At the BEEF-vdW level, cubic intermetallic Ru$_{2}$ZrIn (space group Fm$\bar{3}$m) (compare: mixture) shows a BEEF-vdW formation energy of -0.378 eV per atom, a Bayesian error estimate for the energy of formation (BEEF-vdW) of 0.068 eV per atom, an ensemble spread of the energy of decomposition into competing phases of 23 meV/atom and a share of ensemble functionals that energetically favor it over the mixture of competing phases of 13 %.
According to BEEF-vdW, Ba3Tb2O5I2 (space group P42/mnm) (compare: mixture) (remark: relaxed again to a c axis 7% longer than its try's) has a BEEF-vdW formation energy of -2.869 eV per atom, a Bayesian error estimate for the energy of formation (BEEF-vdW) of 0.249 eV per atom, an ensemble spread of the energy of decomposition into competing phases of 10 meV/atom and a share of ensemble functionals that energetically favor it over the mixture of competing phases of 0.0 %.
At the BEEF-vdW level, rhombohedral silver cobalt chloride AgCoCl$_{3}$ (space group R$\bar{3}$c) (compare: mixture) shows a BEEF-vdW formation energy of -0.633 eV per atom, a Bayesian error estimate for the energy of formation (BEEF-vdW) of 0.193 eV per atom, an ensemble spread of the energy of decomposition into competing phases of 15 meV/atom and a share of ensemble functionals that energetically favor it over the mixture of competing phases of 0.0 %.
According to BEEF-vdW, rhombohedral bismuth magnesium aluminum oxide BiMg$_{2}$AlO$_{6}$ (space group R3) (compare: mixture) has a BEEF-vdW formation energy of -2.119 eV per atom, a Bayesian error estimate for the energy of formation (BEEF-vdW) of 0.292 eV per atom, an ensemble spread of the energy of decomposition into competing phases of 12 meV/atom and a share of ensemble functionals that energetically favor it over the mixture of competing phases of 0.0 %.